Calculated properties

When Er on Ca's site in CaF2 (Fm-3m) (with chemical potentials relative to the elements of 0 eV for Er and 0 eV for Ca) is calculated with r2SCAN with HSE06 band edges (remark: the guest's 4f shell is frozen; not checked against measurements), the formation energy in the +1 charge state with the Fermi level at the valence band maximum is -6.41 eV, the formation energy in the -1 charge state with the Fermi level at the valence band maximum is 11.83 eV and the formation energy with the Fermi level at midgap is -1.69 eV.

When a substitutional boron impurity at the magnesium site in cubic MgZn3Se4 (P-43m, no. 215) (chemically ordered alloy, growth conditions giving the lowest formation energy, Δμ(B) = -0.17 eV, Δμ(Mg) = -2.64 eV with respect to elemental B and Mg) is calculated with r2SCAN with HSE06 band edges (remark: not checked against measurements), the formation energy in the +1 charge state with the Fermi level at the valence band maximum is -0.16 eV, the formation energy in the -1 charge state with the Fermi level at the valence band maximum is 5.16 eV and the formation energy with the Fermi level at midgap is 1.16 eV.

When interstitial Si in MgAl2O4 spinel (Fd-3m) (with the pure elements as reservoirs) is calculated with HSE06 (remark: a lower state may be missing; not checked against measurements), the formation energy in the +2 charge state with the Fermi level at the valence band maximum is -1.08 eV, the formation energy in the 0 charge state with the Fermi level at the valence band maximum is 9.61 eV, the formation energy in the -1 charge state with the Fermi level at the valence band maximum is 15.54 eV and the formation energy in the -2 charge state with the Fermi level at the valence band maximum is 21.81 eV.

We ran r2SCAN+rVV10 with HSE06 band edges + a hydrogenic model with r2SCAN's band mass on a substitutional hydrogen impurity at the sulfur site in galena (PbS) (Fm-3m, no. 225) (growth conditions chosen to minimise the dopant's formation energy, chemical potentials of -0.71 eV (H) and -1.34 eV (S) referenced to the elements) (remark: not checked against measurements) and found that its formation energy in the 0 charge state with the Fermi level at the valence band maximum is 2.11 eV.

We ran HSE06 on Al on Zr's site in ZrO2 (P42/nmc) (with the pure elements as reservoirs) (remark: a hybrid suits this metal reservoir poorly; not checked against measurements) and found that its formation energy in the +3 charge state with the Fermi level at the valence band maximum is -0.15 eV.

We ran r2SCAN with HSE06 band edges on Na on Si's site in Si2CN4 (Aea2) (with chemical potentials relative to the elements of -1.44 eV for Na and -2.98 eV for Si) (remark: the host itself is unstable; the chemical potentials are unsure; not converged with the cell's size; an unsure finite-size correction; not checked against measurements) and found that its formation energy in the +3 charge state with the Fermi level at the valence band maximum is 2.83 eV, its formation energy in the -3 charge state with the Fermi level at the valence band maximum is 13.04 eV and its formation energy with the Fermi level at midgap is 4.39 eV.

When Ca on Y's site in orthorhombic YF3 (Pnma) (in the growth that favours it most, with chemical potentials relative to the elements of -10.54 eV for Ca and -14.71 eV for Y) is calculated with r2SCAN with HSE06 band edges (remark: not checked against measurements), the formation energy in the -1 charge state with the Fermi level at the valence band maximum is 3.25 eV and the formation energy with the Fermi level at midgap is -1.87 eV.

We ran r2SCAN with HSE06 band edges on interstitial C in Al8SbAs7 (F-43m) (an ordered alloy, in the growth that favours it most, with chemical potentials relative to the elements of 0 eV for C) (remark: a lower state may be missing; not checked against measurements) and found that its formation energy in the +2 charge state with the Fermi level at the valence band maximum is 3.67 eV, its formation energy in the +1 charge state with the Fermi level at the valence band maximum is 3.54 eV, its formation energy in the 0 charge state with the Fermi level at the valence band maximum is 3.90 eV, its formation energy in the -1 charge state with the Fermi level at the valence band maximum is 5.38 eV, its formation energy in the -2 charge state with the Fermi level at the valence band maximum is 6.99 eV and its formation energy with the Fermi level at midgap is 3.90 eV.

When a substitutional lithium impurity at the zinc site in tetragonal MgZnSe2 (P-4m2, no. 115) (chemically ordered alloy, growth conditions giving the lowest formation energy, Δμ(Li) = -2.1 eV, Δμ(Zn) = -1.59 eV with respect to elemental Li and Zn) is calculated with r2SCAN+rVV10 with HSE06 band edges + a polaron self-interaction correction (remark: not checked against measurements), the formation energy in the 0 charge state with the Fermi level at the valence band maximum is 1.10 eV.

When C on Al's site in luzonite Ga3AlAs4 (P-43m) (an ordered alloy, in the growth that favours it most, with chemical potentials relative to the elements of 0 eV for C and -1.25 eV for Al) is calculated with r2SCAN with HSE06 band edges (remark: not checked against measurements), the formation energy in the +1 charge state with the Fermi level at the valence band maximum is 3.11 eV, the formation energy in the 0 charge state with the Fermi level at the valence band maximum is 4.27 eV, the formation energy in the -1 charge state with the Fermi level at the valence band maximum is 5.60 eV, the formation energy in the -2 charge state with the Fermi level at the valence band maximum is 7.83 eV and the formation energy with the Fermi level at midgap is 3.95 eV.

We ran r2SCAN with HSE06 band edges on a substitutional palladium impurity at the tantalum site in B-Ta2O5 (growth conditions chosen to minimise the dopant's formation energy, chemical potentials of -0.08 eV (Pd) and -8.07 eV (Ta) referenced to the elements) (remark: not checked against measurements) and found that its formation energy in the +1 charge state with the Fermi level at the valence band maximum is 2.34 eV, its formation energy in the 0 charge state with the Fermi level at the valence band maximum is 3.25 eV, its formation energy in the -1 charge state with the Fermi level at the valence band maximum is 4.55 eV, its formation energy in the -2 charge state with the Fermi level at the valence band maximum is 7.26 eV, its formation energy in the -3 charge state with the Fermi level at the valence band maximum is 10.24 eV and its formation energy in the -4 charge state with the Fermi level at the valence band maximum is 14.58 eV.

We ran r2SCAN with HSE06 band edges on a substitutional rhenium impurity at the aluminum site in monoclinic ScAl7N8 (Cm, no. 8) (ordered alloy, Wyckoff position 2a, neighbors: 4 N, mean distance 1.91 Å, optimal growth conditions for incorporation on this site, element-referenced chemical potentials Re: 0 eV, Al: -2.23 eV) (remark: the host itself is unstable; the chemical potentials are unsure; an unsure finite-size correction; not checked against measurements) and found that its formation energy in the +4 charge state with the Fermi level at the valence band maximum is -2.82 eV, its formation energy in the +3 charge state with the Fermi level at the valence band maximum is -2.53 eV, its formation energy in the -3 charge state with the Fermi level at the valence band maximum is 18.11 eV and its formation energy in the -4 charge state with the Fermi level at the valence band maximum is 23.90 eV.

We ran r2SCAN with HSE06 band edges on a substitutional rhodium impurity at the aluminum site in cubic InAl3As4 (P-43m, no. 215) (chemically ordered alloy, growth conditions giving the lowest formation energy, Δμ(Rh) = -1.3 eV, Δμ(Al) = -1.03 eV with respect to elemental Rh and Al) (remark: not checked against measurements) and found that its formation energy in the +2 charge state with the Fermi level at the valence band maximum is 1.91 eV, its formation energy in the 0 charge state with the Fermi level at the valence band maximum is 2.69 eV, its formation energy in the -1 charge state with the Fermi level at the valence band maximum is 3.90 eV, its formation energy in the -2 charge state with the Fermi level at the valence band maximum is 5.74 eV, its formation energy in the -3 charge state with the Fermi level at the valence band maximum is 8.37 eV and its formation energy with the Fermi level at midgap is 2.69 eV.

We ran r2SCAN with HSE06 band edges on Nb on Zn's site in Zn4SeS3 (P-43m) (an ordered alloy, in the growth that favours it most, with chemical potentials relative to the elements of -0.54 eV for Nb and -0.09 eV for Zn) (remark: not checked against measurements) and found that its formation energy in the +2 charge state with the Fermi level at the valence band maximum is -0.41 eV, its formation energy in the +1 charge state with the Fermi level at the valence band maximum is 0.34 eV, its formation energy in the 0 charge state with the Fermi level at the valence band maximum is 2.87 eV, its formation energy in the -1 charge state with the Fermi level at the valence band maximum is 5.91 eV, its formation energy in the -2 charge state with the Fermi level at the valence band maximum is 9.20 eV and its formation energy with the Fermi level at midgap is 1.86 eV.

When a silver interstitial defect in HfZrO4 (P21, no. 4) (ordered alloy, under the most favorable growth conditions for the defect, Δμ_Ag = 0 eV relative to the elemental phase) is calculated with r2SCAN with HSE06 band edges (remark: a lower state may be missing; not checked against measurements), the formation energy in the +3 charge state with the Fermi level at the valence band maximum is 0.45 eV, the formation energy in the +2 charge state with the Fermi level at the valence band maximum is 1.42 eV, the formation energy in the +1 charge state with the Fermi level at the valence band maximum is 2.84 eV, the formation energy in the 0 charge state with the Fermi level at the valence band maximum is 7.38 eV and the formation energy with the Fermi level at midgap is 5.69 eV.

We ran r2SCAN+rVV10 with HSE06 band edges on a substitutional bismuth impurity at the selenium site in cristobalite-like GeSe2 (I-42d, no. 122) (growth conditions chosen to minimise the dopant's formation energy, chemical potentials of -0.46 eV (Bi) and -0.42 eV (Se) referenced to the elements) (remark: not converged with the cell's size; an unsure finite-size correction; not checked against measurements) and found that its formation energy in the +3 charge state with the Fermi level at the valence band maximum is 0.30 eV.